Calculated properties

| Crystal | Case | Method | Remark | Core-level Ru 3d5/2 binding energy (from the Fermi level, calibrated to one measured line) [eV] | Core-level Ru 3d5/2 binding-energy shift (relative to the substrate's own line) [eV] |
|---|---|---|---|---|---|
| clean Ru(0001) surface | surface Ru atom (bonded to 9 Ru, and to Si of the adsorbate; level with the adsorbate-free surface's top heavy atom) beside reacted Si(nPr)Cl3 (split into C3H7Cl2Si (on Ru) and Cl (on Ru)), at a coverage of 0.99/nm² | RPBE ΔSCF on r2SCAN+rVV10 geometries | its lab check passed, but had no case like this; other products may be lower | 279.63 | -0.36 |